First-principles data

tetragonal NiMn₂Cr (space group #123), +0.75% axial strain in the [100] direction
functional: LAK
magnetic moment: 2.38 Bohr magnetons per atom

cubic AlRb₃H₆ (space group #225)
functional: WC
conduction-band effective mass: 0.36 m₀

tetragonal Pt₈MoCr (space group #83)
functional: r2SCAN+rVV10
V/N: 14.9 Å^3/atom

tetragonal NiTaHf₂ (space group #123)
functional: optB88-vdW
DOS near EF (about ±0.2 eV): 0.752 states/eV per atom
average Fermi velocity: 3.169 10⁵ m/s